Task: estimate the HSE06 result for a complex of a carbon atom occupying a nitrogen lattice site and a nitrogen vacancy in h-boron nitride (at the measured lattice, charge +1, spin 1/2, about Cs symmetry, nucleus: B with 2 N at 1.40 to 1.41 Å, 2.85 Å from the atom with the most spin).
Answer: quadrupole coupling eQVzz/h of ¹¹B -4.03 MHz, field-gradient asymmetry η 0.38, net spin on the atom (in its Voronoi cell) -0.002 electrons, net s spin on the atom (in its PAW sphere) -0.001 electrons and net p spin on the atom (in its PAW sphere) -0.001 electrons